Computed values

Crystal	Space group	System	Method	Remark	Result
Zr3CN2	C2/m	-	optB88-vdW	-	density of states within about 0.4 eV of the Fermi energy 0.283 states/eV per atom
PbHf₂W₂S₆	#123	-	rSCAN	-	density of states within about 0.4 eV of the Fermi energy 0.283 states/eV per atom
HfTaSi₃Ge	#8	-	DFT (PBEsol)	-	density of states within about 0.4 eV of the Fermi energy 0.403 states/eV per atom
WVO₄	#51	ε_[100] = -0.5%, uniaxial	DFT (PBE)	-	density of states within about 0.4 eV of the Fermi energy 0.516 states/eV per atom; spin polarisation near the Fermi level 29.62 %; largest single-site spin moment (m_max) 1.393 Bohr magnetons; ΔE vs. the undeformed cell 0.075 meV atom⁻¹; tension-positive uniaxial stress -0.166 GPa
Zr₄Ti₃N₇	#12	-	DFT (PBEsol)	-	density of states within about 0.4 eV of the Fermi energy 0.368 states/eV per atom
NbMo₃S₈	#25	-	r²SCAN+rVV10	-	density of states within about 0.4 eV of the Fermi energy 0.222 states/eV per atom
Bi₂Se	#164	(101̄0) plane strained biaxially by +3%, remaining dimensions unchanged	DFT (r2SCAN)	doubtful	density of states within about 0.4 eV of the Fermi energy 0.461 states/eV per atom; ΔE vs. the undeformed cell 12.49 meV atom⁻¹
Ti₆AlSiC₄	#187	-	revPBE	-	density of states within about 0.4 eV of the Fermi energy 0.330 states/eV per atom
LiAlTaP3	Ama2	-	DFT (PBE)	doubtful: the average over energy may be far from the value at the Fermi level itself, and can even change the other way	density of states within about 0.4 eV of the Fermi energy 0.288 states/eV per atom
Ta₂NbMoSe₈	#156	-	vdW-DF-cx	doubtful	density of states within about 0.4 eV of the Fermi energy 0.522 states/eV per atom
Ni₃GeSi₂	#25	-	revTPSS	-	density of states within about 0.4 eV of the Fermi energy 0.302 states/eV per atom
TaNbN2	Fdd2	-	DFT (PBE)	-	density of states within about 0.4 eV of the Fermi energy 0.090 states/eV per atom
TaZr5C4Si2	P-3m1	on the lattice of TaTi5C4Si2	PBE+SOC	-	density of states within about 0.4 eV of the Fermi energy 0.256 states/eV per atom
B7N6P	I-4m2	-	DFT-LDA	-	density of states within about 0.4 eV of the Fermi energy 0.026 states/eV per atom
HfZrN2	P3m1	-	DFT (PBE)	-	density of states within about 0.4 eV of the Fermi energy 0.255 states/eV per atom
Ti₃CN₂	#15	-	DFT (r2SCAN)	-	density of states within about 0.4 eV of the Fermi energy 0.330 states/eV per atom